DFT results

formula  space group  system  functional  remark  total magnetic moment per atom [μB per atom]
Ti2CrRh  P4/mmm  (110) surface, 6.4 Å film  LDA  -  0.29
Ga5Co4Rh  P4/mmm, no. 123  (110) surface, 4.1 Å thick layer  LDA  -  0.23
fergusonite gadolinium tantalate  C2/c, no. 15  (010) surface, 16.5 Å thick layer  r2SCAN  -  1.17
Pd8MnV2  -  (100) surface slab, ca. 13 Å thick, in the ordered crystal's own setting, outermost Pd sites occupied by Au  r2SCAN  -  0.83
AlMn5Nb4  P4/mmm, no. 123  (110) surface, 6.4 Å thick layer  PBEsol  -  0.59
PdNi4Ir4  I4/mmm, no. 139  -  LDA  -  0.14
SrAgVTe3  P21/m  (010) surface, 4.2 Å film  HSE06  -  0.33
ULiN2  I41/amd, no. 141  (001) surface, 5.5 Å thick layer  HSE06  -  0.25
TiInAl2N4  Pm  -  PBEsol  -  0.10
InAgTi  C2/m, no. 12  (100) surface, 14.3 Å thick layer  PBEsol  -  0.19
CoCdOS  P4/nmm, no. 129  (101) surface, 10.2 Å thick layer  HISS  -  0.75
PtCo  I41/amd, no. 141  (110) surface, 9.2 Å thick layer  r2SCAN  -  1.22
AlCrF6  R-3, no. 148  (11-20) surface, 7.4 Å thick layer  r²SCAN+rVV10  -  0.38
CoIn2Cu2  Fmmm  -  r2SCAN  -  0.39
PbMnTeO6  P312, no. 149  (11-20) surface, 5.1 Å thick layer  r²SCAN+rVV10  not the ground state  0.33
Ni2PtFe3  Pmma, no. 51  (100) surface, 5.5 Å thick layer  PBEsol  -  1.77